First-principles data

trigonal MoO₆Sc₂ (P321) by r2SCAN => incompressibility 168 GPa
rhombohedral Co₁₅Fe₂La₂ (R3̄m) by r2SCAN => rigidity modulus 47 GPa, elastic modulus 127 GPa
cubic MgO₈Ti₄ (F4̄3m) by r2SCAN => formation energy from the elements -3.18 eV per atom
monoclinic AgInSe₃Zn (Cm) by HSE06 with spin-orbit coupling where it matters, at 300 K => HSE06 hole DOS mass 1.60 m_e
orthorhombic ErNiSn (210) (Pnma), spin-paired calculation by r2SCAN => surface formation energy 1.33 J/m^2
tetragonal cadmium diarsenide (CdAs₂) (I4₁22), (411) surface by r2SCAN+rVV10 => surface formation energy 0.70 J/m^2
orthorhombic Cd₄S₃Se (Pmn2₁) by phonons at Γ and the response to a field (r2SCAN+rVV10) => ε_static as supplied to AMSET 9.0, effective polar optical phonon energy 34 meV
rhombohedral In₂Mg₃S₆ (R3) by Boltzmann equation in r2SCAN => Wigner coherence term as a fraction of the total lattice thermal conductivity at 300 K (r2SCAN, Boltzmann transport) 2.73 %, highest-to-lowest directional ratio of lattice thermal conductivity κ_l at 300 K obtained by solving the BTE with r2SCAN force constants 1.16, smallest principal value of the lattice thermal conductivity tensor at 300 K from the Boltzmann transport equation with r²SCAN 4.17 W/(m K), r2SCAN BTE mode-averaged phonon linewidth normalized by frequency at 300 K 1.35 %, mean κ_lat at T = 300 K obtained by solving the phonon Boltzmann equation with r2SCAN force constants 4.39 W/(m K), isotropically averaged lattice contribution to the thermal conductivity for a crystallite size of 20 nm at 300 K (DFT, r2SCAN) 1.45 W/(m K)
AgSnF6 (P-1) by HSE06 (remark: without scattering by spins) => 300 K lattice thermal conductivity (LTC) along a from the Peierls–Boltzmann equation using HSE06 1.84 W/(m K), κ_L along b at 300 K (BTE, HSE06) 1.34 W/(m K), lattice thermal conductivity along the c axis at 300 K (BTE, HSE06) 2.37 W/(m K), isotopically pure mean κ_L at 300 K (HSE06, BTE) 1.73 W/(m K), κ_L along the highest-κ_L direction (BTE, HSE06, 300 K) 2.39 W/(m K)
tetragonal S12A7 (Sr₁₂Al₁₄O₃₃) (I4̄), (110) surface by r2SCAN+rVV10 (remark: perhaps lowered by a distortion) => surface formation energy 1.22 J/m^2
half-Heusler NiSbZn (110), spin-paired calculation by PBEsol => vacuum work function 4.67 eV
cubic CoF₇Li₄ (F4̄3m) by r2SCAN+U, with HSE06's ε∞ => maximum zone-center phonon frequency with LO-TO splitting 676 1/cm
monoclinic CaO₆Si₂V (C2/c) by r2SCAN+U => computed minimum direct band gap 2.52 eV
Ag2CdSnTe4 (I-4), temperature: 600, bands: hse06, carriers: electrons, doping: 19 by r2SCAN's bands fitted to HSE06's (with spin-orbit coupling) => electronic band gap used (HSE06 hybrid functional, spin-orbit effects included) 0.57 eV
CsNaS (P4/nmm) by r2SCAN+rVV10 => rigidity modulus 12 GPa, elastic modulus 32 GPa
orthorhombic perovskite lanthanum gallate by r2SCAN+rVV10 => formation energy from the elements -3.04 eV per atom